Simulation summary

Crystal; Symmetry; System; Method; Result
MnCoSi₂; #4; (120) face; r²SCAN; E_surf 1.9 J m⁻²
Nb₂Mn; #139; (114) face, nonmagnetic calculation; r²SCAN; E_vac − E_F 3.8 eV
Ag4RuO5; P-1; -; r²SCAN; "maximum atomic magnetic moment μ_max 1.27 μ_B; saturation magnetisation μ_0M_s 0.00 T; E(lowest non-FM order) − E(FM) -77 meV per magnetic atom"
AgSbTeS; Pnma; -; vdW-DF3-opt2; computed smallest direct gap 1.01 eV